## SSb3ScSe4Te (space group No. 6)
DFT-LDA results
formation enthalpy: -0.57 eV/atom

## ordered Ge0.25Si0.75 (space group No. 115), biaxially strained by +0.75% in the (001) plane
WC results
calculated lowest direct band-gap energy E_dir: 0.476 eV

## Li-Mo-Os-Al compound LiMoOsAl (space group No. 216), biaxially strained by -2.4% in the (001) plane
hybrid DFT (HSE06) results
minimum optical phonon frequency ω_min at the Γ point (imaginary modes negative): 179.9 cm⁻¹

## La3Sb2S (space group P-3m1)
MACE-MPA-0 (machine-learned potential) results
bulk modulus B: 55 GPa

## AlCuSSe (space group No. 9)
SevenNet-0 (machine-learned potential) results
Debye temperature Θ_D from the average sound velocity: 305.5 K

## AsO2SbY2Zn2 (space group No. 99), at the lattice parameters of La2Zn2AsSbO2
hybrid DFT (HSE06) results
calculated lowest direct band-gap energy E_dir: 1.058 eV

## Cs2BiF6 (space group P-3m1)
AM05 results
calculated electronic band gap: 0.00 eV

## calcium nickel carbide (CaNiC) (space group No. 131)
DFT (PBEsol) results
calculated density: 3.986 g/cc
⟨d_NN⟩: 2.037 Å
a-axis length: 3.569 Å
c-axis length: 7.247 Å
mean bond length between the C site and its 2 nearest neighbours: 1.784 Å